1. WSi2 (tungsten silicide) (No. 139), Mo_Si center: r²SCAN net Bader charge of molybdenum 0.44 e, atomic magnetic moment of molybdenum 0.82 Bohr magnetons, V_rel 7.4 Å3, nearest Mo–W separation 2.58 angstrom, nearest Mo–Si separation 2.64 angstrom
2. tantalum and nitrogen co-doped monoclinic Hf0.5Zr0.5O2 (P21/c) with cation-site and anion-site dopant fractions of 6.25% and 3.12% respectively, zero pressure, one Hf15Zr15Ta2O62N2 SQS: r²SCAN+rVV10 mean Born effective charge on Ta atoms 5.98 e, mean Born effective charge on Hf atoms 5.23 e, mean Born effective charge on Zr atoms 5.26 e, mean Born effective charge on O atoms -2.63 e, mean Born effective charge on N atoms -3.18 e
3. an adlayer of atomic N on Si-terminated NbSi2(10-12), 1.53 nm² cell: optB88-vdW//rev-vdW-DF2 (remark: not checked against measurements; the surface itself rearranges; at best metastable in rev-vdW-DF2; may be far too high, as forms that rebuild the surface were set aside) average formation energy per adsorbed species at 14.3 per square nanometre, relative to N2 in the gas phase -0.76 eV, average formation energy per adsorbed species at 15.0 per square nanometre, relative to N2 in the gas phase -0.70 eV
4. α-quartz silicon dioxide, Ag_i center, overall spin moment 1 μB when the defect charge is +2, 0 μB when it is +1: HISS (remark: such barriers missed their lab check, and real ones can be far lower) classical hole trapping barrier from configuration-coordinate potential energy curves, defect charge +1 before capture 0.07 eV, non-radiative hole-capture barrier by Marcus theory, starting from charge state +1 0.07 eV
5. reaction Ir(EtCp)(cod)* → Ir(EtCp)* + cod* on Ir(211), cod: 1,5-cyclooctadiene: optB88-vdW//rev-vdW-DF2 (remark: the same calculation in rev-vdW-DF2 missed its lab check; the barrier may be far too high, as the path may not begin at the reactant's lowest pose; the saddle is mainly another motion than the bond's breaking) barrier height from the adsorbed reactant to the transition state 3.49 eV, E_TS relative to the gas-phase reactant -0.67 eV
6. amorphous In-Ga oxide (In:Ga = 2:1), Ga atom (bonded to 4 O at 1.83 to 1.93 Å), defect-free, quenched sample 2: r²SCAN (remark: such values missed their lab check; a learned potential made the glass; the sign means little, as η is near 1) ⁷¹Ga quadrupole coupling C_Q (eQV_zz/h) -16.4 MHz, η_Q 0.91
7. NiAl (Pm-3m), (6 -1 1) surface, unreconstructed, vicinal to Al-ended (100), third lowest-energy edge termination in PBEsol at midway chemical potentials, whose least coordinated atom is Al with 4 neighbours, with 1 more Al atom per period than the crystal and its terraces would have: LDA on rescaled PBEsol geometries (remark: not checked against measurements) work function Φ 4.30 eV
8. Cl-terminated Si(001)-(2×1) except at the reaction site, reaction PH3(g) → PH2* + H* (dissociative adsorption) at the two atoms of one dimer (bare Si and bare Si), slab model with a 2.36 nm² lateral cell: r²SCAN+rVV10 (remark: this method missed its lab check on barriers) activation energy with respect to the adsorbed reactant 0.68 eV, apparent barrier referenced to separated reactants -0.80 eV, activation energy of the reverse reaction 1.76 eV
9. an O dangling bond (backed by one Si) with Cl in place of the O near the interface of SiO2 on Si(001), 4.0 Å into the amorphous SiO2 from interface 1: r²SCAN (remark: one site in one model; shallow levels aren't counted) most stable charge state over the full Si bandgap 0.00 e
10. amorphous InGaZnO4 (cooled at 3 K/ps), O atom (bonded to 3 Ga at 1.90 to 1.92 Å), defect-free, quenched sample 2: r²SCAN with semicore states (remark: such values missed their lab check; a learned potential made the glass) electric quadrupole coupling constant C_Q of the O-17 nucleus 6.30 MHz
11. the reaction CH3CHC* → CH2CHC* + H* on Si-terminated TaSi2(10-12): RPBE//rev-vdW-DF2 barrier height from the adsorbed reactant to the transition state 0.99 eV
12. otherwise H-terminated Ge(110), band of the symmetric Ge-H stretch of GeH3 bonded to Ge (one mode per cell) at the reacting site after the step GeH4(g) → GeH3* + H* (at two bonded surface atoms (bare Ge and bare Ge)), computational cell 1.4 nm² in area: rev-vdW-DF2 (remark: the product may have lower forms) harm. freq. 2030 cm^-1
13. wurtzite GaN doped with 8.33% Fe on the cation sites, zero pressure, one Ga44Fe4N48 SQS: r²SCAN (remark: not checked against measurements) static dielectric tensor component ε_11 = ε_22 at constant strain (3 ∥ c) 10.09, ε_∥(0) for E ∥ c at fixed strain 11.20
14. the Σ51 (1 1 10)[1-10] symmetric tilt grain boundary in bcc Ta: r²SCAN largest interstitial site radius, taken to the nearest atomic centre rather than the atom's surface 2.06 angstrom
15. one Au atom on free-standing pristine graphene: r²SCAN+rVV10 (remark: this method missed its lab check) binding energy at the most stable site, relative to the free atom (positive = bound) 0.50 eV, saddle-point energy for permeation relative to the free atom 10.03 eV, energy of the Au atom at its global minimum site, bulk Au as reference 3.31 eV, E_f of the penetration transition state (μ_Au = bulk Au) 13.84 eV
16. gas-phase ion-pair formation e⁻ + BaMe2 → BaMe⁺ + CH3⁻ + e⁻: PBE0-D3(BJ)//ωB97X-D3(BJ) (remark: not checked against measurements) thermodynamic threshold energy at 0 K 6.71 eV